HISS run on trigonal Co2AlSi2 in No. 164, point defect Ru_Al, substitution level 1/6 finished: electronic DOS in a window of about ±0.4 eV centered on the Fermi energy = 0.172 states/eV per atom, spin polarisation near the Fermi level = 10.53 %, M_tot per cell = 5.268 Bohr magnetons, max. atomic spin moment m_s = 1.487 Bohr magnetons
PBEsol+SOC run on Ru4Co7Ni in P3m1 finished: electronic DOS in a window of about ±0.4 eV centered on the Fermi energy = 1.205 states/eV per atom, max. atomic spin moment m_s = 1.703 Bohr magnetons, maximum absolute site-resolved orbital moment m_orb = 0.086 Bohr magnetons
HSE run on cubic IrSn2 in No. 225, point defect Pd_Ir, substitution level 1/8 finished: electronic DOS in a window of about ±0.4 eV centered on the Fermi energy = 0.324 states/eV per atom
MN12-SX run on B6N3P2As in P3m1, neutral P-on-B antisite (site 5 of 6), 48-atom cell finished: electronic DOS in a window of about ±0.4 eV centered on the Fermi energy = 0.077 states/eV per atom
r²SCAN run on Ni2AuInSb in P3m1, neutral Sb vacancy, 45-atom cell finished: electronic DOS in a window of about ±0.4 eV centered on the Fermi energy = 0.479 states/eV per atom
GGA-PBEsol run on hexagonal Ta4ZnGaC2 in No. 187 finished: electronic DOS in a window of about ±0.4 eV centered on the Fermi energy = 0.363 states/eV per atom
GGA-PBEsol run on 211 MAX phase Ta2AlC, point defect N_C, substitution level 1/8 finished: electronic DOS in a window of about ±0.4 eV centered on the Fermi energy = 0.322 states/eV per atom
r²SCAN run on tetragonal PtAu4 in No. 87, neutral point defect Au_Pt, simulation box of 30 atoms finished: electronic DOS in a window of about ±0.4 eV centered on the Fermi energy = 0.310 states/eV per atom